DFT results

Formula & Space group & System & Method & Remark & Result \\
\hline
wurtzite AlN alloyed with Mg and Ta at 25% and 12.5% of the cation sites, respectively & - & (0001) thin film under -2% biaxial strain, one quasirandom Al₃₀Mg₁₂Ta₆N₄₈ supercell & r2SCAN+rVV10 & - & density 4.470 g/cm³; effective polar phonon frequency (perpendicular to c) 632 cm-1; effective polar phonon frequency (along c) 568 cm-1 \\
amorphous phase of InGaZnO₄ (270 K/ps quench) & - & O atom (bonded to 1 Ga and 2 Zn; 3.07 Å from the defect) at interstitial H (charge +1; as a hydroxyl; nearest metals Zn at 2.6 Å, Ga at 2.7 Å, In at 2.7 Å, Zn at 2.7 Å and Zn at 2.8 Å) & LAK on r2SCAN geometries & such values missed their lab check; a learned potential made the glass & quadrupole coupling C_Q of ¹⁷O 4.85 MHz \\
amorphous Al₂O₃ with 7.2 OH per 100 Å² of surface & - & MoCl5 adsorbed on a full inhibitor layer of butylsilane (bound by SiH3(nBu) + H* → SiC4H11* + H2; 2.7 per nm²), less one molecule per cell,, 1.11 nm² surface unit cell & transition-state theory on HSE06-D3(BJ)//r2SCAN+rVV10 & not checked against measurements; one patch of a glass that a learned potential made; the slab has a lower form; with estimated vibrations & Arrhenius activation energy of molecular desorption (400 °C) 1.38 eV; log10 of the rate constant of molecular desorption in s⁻¹ (250 °C) 4.9; log10 of the rate constant of molecular desorption in s⁻¹ (400 °C) 7.9; log10 of the rate constant of molecular desorption in s⁻¹ (550 °C) 9.7 \\
charge-compensated Sc-doped tetragonal HfO₂ (P42/nmc) with Sc on 6.25% of cation sites and vacancies on 1.56% of O sites & - & zero pressure, one Hf₃₀Sc₂O₆₃ SQS & HSE06 on r2SCAN+rVV10 geometries & not checked against measurements & computed band gap (counting any defect levels) 5.82 eV \\
cubic Li₂RhIn & F4̄3m, cubic & - & PBEsol & - & lattice constant a 6.227 Å \\
Ti2AlC & P63/mmc & Cu migration by the vacancy mechanism, on Al's site, paired with a vacancy of Al & r2SCAN & this method missed its lab check; diffusion in real samples may be far faster & activation energy of diffusion with equilibrium vacancies (against bulk Al) 3.85 eV \\
the reaction Ta((CH3)3CN)* → Ta(CH3C(CH2)(CH3)N)* + H* on Al-terminated Al3Ta(110) & - & - & rev-vdW-DF2 & this method puts whole depositions too far uphill & reaction energy (each species adsorbed separately) 0.59 eV \\
SiH₃Br* → SiH₃* + Br* on Si-terminated C54-TiSi₂(111) (17.6 preadsorbed Si/nm²) & - & 1.36 nm² surface supercell & harmonic transition-state theory on rev-vdW-DF2 & this method missed its lab check on clean surfaces' barriers; the surface itself rearranges; the layer rearranges into a lower form than its reference; the layer has a lower arrangement that the search missed; counts from the reactant's rearranged layer; the search may have missed a lower arrangement of the layer & log10 of the forward rate constant in s⁻¹ (200 °C) 8.6; log10 of the forward rate constant in s⁻¹ (300 °C) 9.1; log10 of the forward rate constant in s⁻¹ (400 °C) 9.5; log10 of the backward rate constant in s⁻¹ (300 °C, per site at unit coverages) -4.5 \\
gas-phase dissociative ionization e⁻ + Se(NMe2)2 → Se(NMe2) + NMe2⁺ + 2 e⁻ & - & - & PBE0-D3(BJ)//ωB97X-D3(BJ) & not checked against measurements; a ground state's spin is unsure; the ion is taken intact, though it has a lower isomer & thermochemical threshold energy at 0 K 10.38 eV \\
0.781 at.% Si-substituted Ge (Fd-3m, impurity density 3.4×10²⁰ cm⁻³) & - & neutral dopants in a periodic supercell, undoped r2SCAN lattice parameters, without SOC, CBM taken at L & TASK on r2SCAN geometries & not checked against measurements & shift of the valence band edge on doping (aligned at the host's cores) -0.005 eV; spectral weight kept by the valence band edge 100 %; share of the valence band edge on Si 0.5 %; shift of the conduction band edge on doping (aligned at the host's cores) 0.001 eV; spectral weight kept by the conduction band edge 100 %; share of the conduction band edge on Si 0.6 % \\
gas-phase ion-pair formation e⁻ + BiPh3 → BiPh2⁺ + Ph⁻ + e⁻ & - & - & r2SCAN-D4//ωB97X-D3(BJ) & not checked against measurements & thermochemical threshold energy at 0 K 8.23 eV \\
amorphous-phase In₂O₃ & - & In atom (bonded to 5 O; 3.97 Å from the defect) at interstitial H (charge -1; as a hydroxyl; nearest metals In at 2.6 Å, In at 2.7 Å, In at 2.7 Å, In at 2.8 Å and In at 2.9 Å) & HSE06 on r2SCAN geometries & such values missed their lab check, which had only other elements; a learned potential made the glass; it may ionize in a larger cell; metals trap two of the electrons, and in HSE06 such forms are almost never as stable as charge +1 & quadrupole coupling C_Q of ¹¹⁵In -249 MHz \\
amorphous Si₃N₄ surface with 4.3 NH₂ nm⁻² and 4.3 NH nm⁻² & - & reaction N-H* + WCl5 → N-WCl4* + HCl at a full inhibitor layer of acetylacetone (enol) (bound by Hacac + NH2* → C5H7O2* + NH3; 3.4 per nm²), surface cell area 1.16 nm², p = 10 Pa & transition-state theory on HSE06-D3(BJ)//r2SCAN+rVV10 & not checked against measurements; a structure isn't fully relaxed; from a constrained structure, not a true saddle; its edge-sharing tetrahedra may be unusually reactive; one patch of a glass that a learned potential made; other bonds change too; the final products' energy is unknown; the slab has a lower form; with estimated vibrations & log10 of the net rate per site in s⁻¹, ignoring competing reactions (250 °C) -30.4; log10 of the net rate per site in s⁻¹, ignoring competing reactions (400 °C) -23.2; log10 of the net rate per site in s⁻¹, ignoring competing reactions (550 °C) -19.3 \\
pristine NiAl (110) facet & - & N atom (in N2; bonded to N, and to Ni of the surface) of reacted N2O (split into N2 (on Ni) and O (on Al and Ni)), θ = 1.08 nm⁻² & r2SCAN+rVV10 & other products may be lower & bond length N-N 1.11 Å; bond length N-Ni (to the surface) 1.84 Å; height above the adsorbate-free surface's top heavy atom 1.9 Å \\
electron-induced ion-pair dissociation of gaseous HfF(NH₃) into NH₃⁺ and HfF⁻ & - & - & PBE0-D3(BJ)//ωB97X-D3(BJ) & not checked against measurements & thermochemical threshold energy at 0 K 10.75 eV \\
H-covered Si(001)-2×1 & - & reaction Si3H8(g) + H* → SiH3* + Si2H6(g) (exchange with a surface group; the molecule's Si atom gives one of its own H atoms to the leaving group, and takes the surface's) at a surface Ge atom next to Si, 2.36 nm² cell & rev-vdW-DF2//r2SCAN+rVV10 & not checked against measurements & activation barrier (from the adsorbed state) 1.61 eV; transition-state energy (relative to the separated reactants) 1.18 eV; reverse barrier (from the adsorbed products) 1.88 eV; overall barrier (largest rise from any state to a later one, desorption included) 1.61 eV \\